Simulation summary

Q: What does r²SCAN give for orthorhombic Cu₂OSe in No. 63?
A: The Fermi-level density of states is 0.43 per eV per atom.

Q: What does r²SCAN give for orthorhombic CrNi₅Pt₆ in No. 71?
A: The Fermi-level density of states is 1.02 per eV per atom.

Q: What does r²SCAN give for orthorhombic LaAu₄Ga in No. 63?
A: The Fermi-level density of states is 0.42 per eV per atom.

Q: What does r²SCAN give for orthorhombic Ca₂Cu₄Al₅ in No. 69?
A: The Fermi-level density of states is 0.28 per eV per atom.

Q: What does r²SCAN give for monoclinic Ag₃Al₅ in No. 8?
A: The Fermi-level density of states is 0.22 per eV per atom.

Task: estimate the r²SCAN result for hexagonal YSc₂B₆ in No. 191.
Answer: Fermi-level density of states 0.29 per eV per atom

Q: What does r²SCAN give for rhombohedral Ba₂RuPdGa₆ in No. 166?
A: The Fermi-level density of states is 0.38 per eV per atom.

Q: What does r2SCAN+rVV10 give for rhombohedral SrLa₄Y₃Se₈ in No. 166?
A: The Fermi-level density of states is 0.55 per eV per atom.

Task: estimate the r²SCAN result for cubic MnIrPd₆ in No. 225.
Answer: Fermi-level density of states 1.09 per eV per atom

Task: estimate the r²SCAN result for orthorhombic MoNi₂Pt in No. 62.
Answer: Fermi-level density of states 0.76 per eV per atom

Task: estimate the r²SCAN result for Mo2RuB2 in Pnnm.
Answer: Fermi-level density of states 0.64 per eV per atom

Task: estimate the r²SCAN result for tetragonal Sr₂AuGa₇ in No. 115.
Answer: Fermi-level density of states 0.24 per eV per atom

Task: estimate the r²SCAN result for orthorhombic Ca₂Pd₄Ge₃ in No. 64.
Answer: Fermi-level density of states 0.42 per eV per atom

Task: estimate the r²SCAN result for tetragonal Ba₂AgIn₄Ga₃ in No. 115.
Answer: Fermi-level density of states 0.30 per eV per atom

Q: What does r²SCAN give for orthorhombic Ba₂Pt₃Ge₅ in No. 72?
A: The Fermi-level density of states is 0.36 per eV per atom.

Q: What does r²SCAN give for cubic ZrNbFe₄ in No. 216?
A: The Fermi-level density of states is 0.84 per eV per atom.

Task: estimate the r²SCAN result for Ba2Mg3AgSn4 in P-4m2.
Answer: Fermi-level density of states 0.33 per eV per atom

Task: estimate the r²SCAN result for monoclinic Ac₂Fe₂Ge₂C in No. 12.
Answer: Fermi-level density of states 0.12 per eV per atom

Q: What does r²SCAN give for tetragonal MgRh₂In in No. 123?
A: The Fermi-level density of states is 0.34 per eV per atom.

Task: estimate the r²SCAN result for cubic CrIr₃ in No. 221.
Answer: Fermi-level density of states 0.70 per eV per atom

Task: estimate the r²SCAN result for tetragonal La₂CoAl₄Ge₂ in No. 139.
Answer: Fermi-level density of states 0.27 per eV per atom

Q: What does r²SCAN give for YTaGa in P4/nmm?
A: The Fermi-level density of states is 0.36 per eV per atom.

Task: estimate the r²SCAN result for rhombohedral InAs₃ in No. 166.
Answer: Fermi-level density of states 0.20 per eV per atom

Task: estimate the r²SCAN result for cubic ZrNiRuIn in No. 216.
Answer: Fermi-level density of states 0.59 per eV per atom

Q: What does r2SCAN+rVV10 give for monoclinic Y₄AuAsTe₂ in No. 10?
A: The Fermi-level density of states is 0.62 per eV per atom.

Q: What does r2SCAN+rVV10 give for Ti2Te3 in R-3c?
A: The Fermi-level density of states is 0.41 per eV per atom.

Q: What does r²SCAN give for monoclinic Y₂PdCu in No. 11?
A: The Fermi-level density of states is 0.55 per eV per atom.

Task: estimate the r²SCAN result for WMo4Si3 in I4/mcm.
Answer: Fermi-level density of states 0.51 per eV per atom

Q: What does r²SCAN give for tetragonal HfTi₄Rh₅ in No. 123?
A: The Fermi-level density of states is 1.09 per eV per atom.

Q: What does r²SCAN give for Sr2Mg4Zn3Al in P-4m2?
A: The Fermi-level density of states is 0.56 per eV per atom.

Task: estimate the r²SCAN result for orthorhombic Pd₆ZnAl₅ in No. 71.
Answer: Fermi-level density of states 0.30 per eV per atom

Task: estimate the r²SCAN result for tetragonal Ca₅Ga₄Al in No. 123.
Answer: Fermi-level density of states 0.43 per eV per atom